At the PBEsol level, K2NaH3F6 in C2/m shows a mean electron effective mass of 0.63 electron masses. At the r²SCAN level, Be3Mg5S6Se2 in P3m1, #156 shows a mean electron effective mass of 0.48 electron masses. According to HISS, AgAuCdGeTe4 in I-4, #82 has a mean electron effective mass of 0.07 electron masses. According to r²SCAN, Li2B2ZrO6 in R-3m, #166 has a mean electron effective mass of 0.81 electron masses. At the r²SCAN+rVV10 level, Rb2CaThS4 in P2/m, #10 shows a mean electron effective mass of 0.74 electron masses. At the rVV10 level, BiSb3P4S4 in P1 (remark: doubtful) shows a mean electron effective mass of 0.31 electron masses. According to PBEsol, CeSnO4 in P4/mmm, #123 ((1+1) SL) has a mean electron effective mass of 0.27 electron masses. At the r²SCAN+SOC level, Li3BiS4 in I-42m, #121 shows a mean electron effective mass of 0.78 electron masses.